Q: What does HSE06 give for F migration by the interstitial mechanism in α-quartz GeO2 [P3121] (path: the lowest for long-range travel along one line, charge -1) (remark: a rival form or path lies close; not checked against measurements)?
A: The lowest principal value of the saddle's elastic dipole less the ground state's orientation average (positive if it expands the crystal) is -4.2 eV, the middle principal value of the saddle's elastic dipole less the ground state's orientation average (positive if it expands the crystal) is -3.3 eV and the highest principal value of the saddle's elastic dipole less the ground state's orientation average (positive if it expands the crystal) is 1.2 eV.

Q: What does PBEsol give for diffusion of interstitial Be in bixbyite In₂O₃ [Ia3̄] (path: the lowest for long-range travel, charge +2) (remark: a rival form or path lies close; not checked against measurements)?
A: The lowest principal value of the saddle's elastic dipole less the ground state's orientation average (positive if it expands the crystal) is -13.6 eV, the middle principal value of the saddle's elastic dipole less the ground state's orientation average (positive if it expands the crystal) is -3.4 eV and the highest principal value of the saddle's elastic dipole less the ground state's orientation average (positive if it expands the crystal) is 0.3 eV.

Q: What does HSE06 give for Be migration by the interstitial mechanism in α-Al2O3 [R-3c] (path: the lowest for long-range travel, charge +2) (remark: not checked against measurements)?
A: The lowest principal value of the saddle's elastic dipole less the ground state's orientation average (positive if it expands the crystal) is -5.7 eV, the middle principal value of the saddle's elastic dipole less the ground state's orientation average (positive if it expands the crystal) is 7.9 eV and the highest principal value of the saddle's elastic dipole less the ground state's orientation average (positive if it expands the crystal) is 19.4 eV.

Q: What does HSE06 give for diffusion of the N_As-V_As complex in zinc-blende GaAs [F4̄3m] (path: the lowest for long-range travel, charge +1) (remark: a rival form or path lies close; the same calculation in r2SCAN missed its lab check)?
A: The lowest principal value of the saddle's elastic dipole less the ground state's orientation average (positive if it expands the crystal) is -3.5 eV, the middle principal value of the saddle's elastic dipole less the ground state's orientation average (positive if it expands the crystal) is 3.3 eV and the highest principal value of the saddle's elastic dipole less the ground state's orientation average (positive if it expands the crystal) is 12.8 eV.

Task: estimate the PBEsol result for diffusion of interstitial F in cubic GaP (path: the lowest for long-range travel, charge -1) (remark: not checked against measurements).
Answer: lowest principal value of the saddle's elastic dipole less the ground state's orientation average (positive if it expands the crystal) -6.0 eV, middle principal value of the saddle's elastic dipole less the ground state's orientation average (positive if it expands the crystal) 3.3 eV and highest principal value of the saddle's elastic dipole less the ground state's orientation average (positive if it expands the crystal) 3.3 eV

Q: What does r²SCAN give for diffusion of the Ag_Au-V_Au complex in Au [Fm3̄m] (path: the lowest for long-range travel) (remark: a rival form or path lies close; the same calculation in PBEsol missed its lab check)?
A: The lowest principal value of the saddle's elastic dipole less the ground state's orientation average (positive if it expands the crystal) is 0.6 eV, the middle principal value of the saddle's elastic dipole less the ground state's orientation average (positive if it expands the crystal) is 2.0 eV and the highest principal value of the saddle's elastic dipole less the ground state's orientation average (positive if it expands the crystal) is 5.9 eV.

Q: What does r²SCAN give for diffusion of interstitial Co in alpha-GaN (path: the lowest for long-range travel within one plane, charge +2) (remark: the supercell may bias an open shell's anisotropy; not checked against measurements)?
A: The lowest principal value of the saddle's elastic dipole less the ground state's orientation average (positive if it expands the crystal) is -0.6 eV, the middle principal value of the saddle's elastic dipole less the ground state's orientation average (positive if it expands the crystal) is 3.9 eV and the highest principal value of the saddle's elastic dipole less the ground state's orientation average (positive if it expands the crystal) is 11.0 eV.

Q: What does r²SCAN give for diffusion of interstitial O in zinc-blende SiC (path: the lowest for long-range travel, charge 0) (remark: depends on the cell's size; not checked against measurements)?
A: The lowest principal value of the saddle's elastic dipole less the ground state's orientation average (positive if it expands the crystal) is -10.3 eV, the middle principal value of the saddle's elastic dipole less the ground state's orientation average (positive if it expands the crystal) is 4.1 eV and the highest principal value of the saddle's elastic dipole less the ground state's orientation average (positive if it expands the crystal) is 8.9 eV.